[r2SCAN+rVV10] Fd-3m LaRu2(100) on Fm-3m SrTe(100) (remark: this method failed a lab check: work of separation): work of separation per unit area = 1.08 J m-2
[r2SCAN+rVV10] Pmc21 ScAlN2(010) [wurtzite (10-10)] on F-43m TiNiSn(110): work of separation per unit area = 2.17 J m-2, shortest interatomic distance across the interface = 1.94 angstrom, dipole-induced potential shift at the interface = -2.26 eV
[r2SCAN+rVV10] hcp erbium(101̄0)/cubic niobium-tin(100): work of separation per unit area = 3.10 J m-2, shortest interatomic distance across the interface = 2.81 angstrom, contact potential V_c = -0.09 eV
[r2SCAN with HSE06 band edges] AlTa on amorphous Al2O3 (remark: a learned potential made the glass; doubtful): hole Schottky barrier = 4.594 eV
[r2SCAN+rVV10 with HSE06 band edges] film of CuAu-I-type platinum manganese (110) on monoclinic yttrium sulfide (101̄) (remark: this method failed a lab check: a barrier's change between two metals on one substrate): electron Schottky barrier = 0.71 eV, hole Schottky barrier = 1.63 eV
[r2SCAN+rVV10 with HSE06 band edges] Pm-3m HoRh(110) on P4mm PbTiO3(100) (remark: this method failed a lab check: a barrier's change between two metals on one substrate; 4f levels left out): electron Schottky barrier = 0.25 eV, hole Schottky barrier = 2.60 eV
[r2SCAN with hybrid band edges] Sc₀.₇Mg₀.₃O₀.₈₂N₀.₃₅ on a 1L-WS₂ substrate (remark: a learned potential made the glass; this method failed its lab check): conduction band offset (Sc₀.₇Mg₀.₃O₀.₈₂N₀.₃₅ relative to WS₂) = 2.375 eV, valence band offset (WS₂ relative to Sc₀.₇Mg₀.₃O₀.₈₂N₀.₃₅) = -0.275 eV
[r2SCAN+rVV10] tantalum nitride (101̄1) (P6̄2m)/hexagonal Ti₂AlC(0001): work of separation per unit area = 4.18 J m-2, shortest interatomic distance across the interface = 1.91 angstrom, contact potential V_c = -0.83 eV
[r2SCAN with HSE06 band edges] LaTe on AlGaN2(10-10) (remark: this method failed its lab check): electron Schottky barrier = 1.43 eV, hole Schottky barrier = 2.75 eV
[r2SCAN+rVV10 with HSE06 band edges] Pm-3m NiAl(110) on Cmc21 Si2N2O(110) (remark: this method failed a lab check: a barrier's change between two metals on one substrate): electron Schottky barrier = 4.06 eV, hole Schottky barrier = 2.59 eV
[r²SCAN] Au₂Ga on a zinc oxide (101̄0) substrate: interfacial energy = 0.49 J m-2
[r2SCAN+rVV10 with HSE06 band edges] film of hexagonal titanium diboride (101̄2) on cubic chromium nitride (100) (remark: this method failed a lab check: a barrier's change between two metals on one substrate): electron Schottky barrier = 0.26 eV, hole Schottky barrier = 1.36 eV